Calculated properties

Within PBEsol+D3(BJ), CdBi2S4 (space group R-3m) is found to have a V/N of 22.7 Å³ per atom.